| Formula | Functional | Net moment [μB/atom] |
|---|---|---|
| B3 beryllium selenide | r2SCAN+rVV10 | 0.00 |